Within r2SCAN+rVV10, the reaction Cu* + NbCl5(g) → [1 Nb in Cu's place, with 4 Cl adsorbed]* + CuCl(g) at a top Cu atom (originally bonded to 1 O) on clean Cu₂O(111) slab (lateral cell area of 1.24 nm²) (remark: not checked against measurements; a state may be metastable; another spin state is close in energy; its electronic state is in doubt) is found to have an energy of reaction for the conversion of -2.57 eV. The reaction Ca* + NbF5(g) → [1 Nb in Ca's place, with 3 F adsorbed]* + CaF2(g) at a top Ca atom (originally bonded to 5 O) on clean CaO(100) slab (lateral cell area of 1.37 nm²) was studied in ωB97M-V//r2SCAN+rVV10 (remark: not checked against measurements), where its energy of reaction for the conversion equals -1.74 eV. Within r2SCAN+rVV10, the reaction Co* + Ga(CH3)3(g) → [1 Ga in Co's place, with 1 CH3 adsorbed]* + Co(CH3)2(g) at a top Co atom (originally bonded to 5 O) on clean CoO(100) slab (lateral cell area of 1.42 nm²) (remark: not checked against measurements) is found to have an energy of reaction for the conversion of 1.47 eV.